Calculated properties

reaction C2H2* → 2 CH* on Ni-terminated δ-Ni2Si(100) (axes b < a < c) / harmonic transition-state theory on optB88-vdW//rev-vdW-DF2 (remark: the same calculation in rev-vdW-DF2 missed its lab check on barriers; the saddle has no imaginary mode on a rigid slab; the surface itself rearranges; the barrier may be too low, as DFT didn't follow the whole path) / log10 of the forward rate constant in s⁻¹ (200 °C): -3.3 / log10 of the forward rate constant in s⁻¹ (300 °C): -0.4 / log10 of the forward rate constant in s⁻¹ (400 °C): 1.6 / log10 of the backward rate constant in s⁻¹ (300 °C, per site at unit coverages): 5.2 / log10 of the reaction probability per collision from the gas (300 °C): -0.9